Task: estimate the PET-OMat-S (machine-learned potential) result for Ni3Cu7 (C2/m) (remark: without LO-TO splitting).
Answer: maximum zone-center phonon frequency (no LO-TO splitting) 266 cm⁻¹

Q: What does PBEsol give for Cs2MnF6 (P-3m1) (-1% biaxial strain in the (0001) plane)?
A: The (0001) out-of-plane strain is 1.024 %.

Task: estimate the MS1 result for Ti2V2Si2C (Cm, monoclinic) (at 3 gigapascals).
Answer: calculated energy band gap 0.00 eV

Task: estimate the PBEsol result for gamma-TiAl (P4/mmm, tetragonal) (+0.75% strain applied along the [110] axis).
Answer: volume 15.8 Å^3/atom

Q: What does r2SCAN+rVV10 give for Sn5PbSe8 (C2/m)?
A: The density of states within about 0.4 eV of the Fermi energy is 0.444 states/eV per atom.

Task: estimate the r2SCAN result for NdSb2O4Cl (P4/mmm, tetragonal).
Answer: formation enthalpy -2.19 eV/atom

Q: What does r2SCAN give for CaPtAl2 (Cmcm) (on the lattice of BaPtAl2)?
A: The density of states within about 0.2 eV of the Fermi energy is 0.480 states/eV per atom.

Q: What does HSE06 give for ordered In0.5Ga0.5TaO4 (Cm, monoclinic)?
A: The calculated energy band gap is 5.68 eV.

Q: What does revTPSS give for Sr2RhCdN (P4/mmm, tetragonal) (-1% strain applied along the [001] axis)?
A: The density of states within about 0.2 eV of the Fermi energy is 0.404 states/eV per atom.

Q: What does MACE-MPA-0 (machine-learned potential) give for PdNi2Si6 (I4/mmm, tetragonal)?
A: The second-order elastic constant C44 is 24.84 GPa, the Poisson's ratio ν_H in the Hill approximation is 0.406, the longitudinal sound velocity v_l (polycrystalline) is 6.128 km/s, the v_t (polycrystal) is 2.444 km/s and the elastic-constant Debye temperature T_D is 338.4 K.

Task: estimate the HSE06 result for MoMnIrGe (F-43m, cubic) (remark: doubtful).
Answer: density of states within about 0.2 eV of the Fermi energy 0.295 states/eV per atom, spin polarisation near the Fermi level 89.25 % and maximum local spin moment 3.740 μ_B

Task: estimate the HSE06 result for ScPd6Sn2 (P-62m).
Answer: density of states within about 0.2 eV of the Fermi energy 0.188 states/eV per atom